crystal, space group, system, functional, remark, axial hyperfine parameter b of ⁹¹Zr (defined by A∥ = a + 2b) [MHz]
monoclinic ZrO2, "P21/c, no. 14", "Ti-on-Zr substitution adjacent to a N-on-O substitution, charge 0, spin 1/2, on the O site with 3 Zr at a mean 2.09 Å, about C1 symmetry, nucleus: Zr with 6 O at 2.03 to 2.28 Å and 1 N at 2.24 Å, 2.24 Å from the atom with the most spin", PBEsol on HSE06 geometries, hardly checked against measurements for such a metal; this charge is never the stable one; the isotropic part lacks core polarization, -0.35
ordered Hf0.5Zr0.5O2, "Pc, no. 7", "interstitial H atom adjacent to a La-on-Hf substitution, polar orthorhombic phase, Hf and Zr in alternate (001) planes, charge -1, spin 1/2, about C1 symmetry, nucleus: Zr with 7 O at 2.03 to 2.30 Å, 3.53 Å from the atom with the most spin", HSE06, "hardly checked against measurements for such a metal; this charge is never the stable one; the orbital term is left out, and may be large; the isotropic part lacks core polarization", -0.70